Calculated properties

Within WC, VTa<sub>3</sub>Hf<sub>2</sub>C<sub>6</sub> [P3m1, #156] is found to have a density of states within about 0.4 eV of the Fermi level of 0.306 states/eV per atom.
A (010)-oriented surface of Hf<sub>2</sub>N<sub>2</sub>O [P2<sub>1</sub>/m, #11] (film 6.8 angstroms in thickness) was studied in HISS, where its electron affinity equals 1.7 eV.
Within DFT (PBEsol), As substituting for N (site 2 of 4) in NbW4CN4 [P3m1] (1 in 16) is found to have a substitution energy of 3.2 eV.
Within HSE06 hybrid DFT, the (010) surface of PtNi3 [C2/m] (5.2 Å film) is found to have a computed band gap of 0.0 eV.
Within DFT (PBEsol), CaNbO4 [P-1] is found to have a bulk modulus of 101 GPa.
Bi-site Sn (SnBi) (site 2 of 2) in Bi<sub>2</sub>ScLaO<sub>6</sub> [R3, #146] (on 1 of 6 sublattice sites) was studied in DFT-LDA, where its net spin moment of the cell equals 1 μB and its largest spin moment on one atom equals 0.327 μB.
hcp palladium [P6<sub>3</sub>/mmc, #194] was studied in r²SCAN-L, where its computed band gap equals 0.0 eV. Experimentally, Pd (phase not stated) has a band gap of 0 eV (a metal, no gap).
The neutral Sr vacancy (VSr) in Al<sub>2</sub>Cu<sub>4</sub>HfSr [P-6m2, #187] (supercell of 32 atoms) was studied in r2SCAN meta-GGA, where its mean outward shift of the defect site's first shell of neighbours equals -0.038 Å and its largest shift of a host atom equals 0.150 Å.